- Cu2B2STeSe2 (C2): Hartree-Fock (remark: doubtful: it includes the strain energy of another functional's geometry) mixing energy relative to Cu2B2SSe3 and Cu2B2STe3 in the C2 structure 17.90 meV atom⁻¹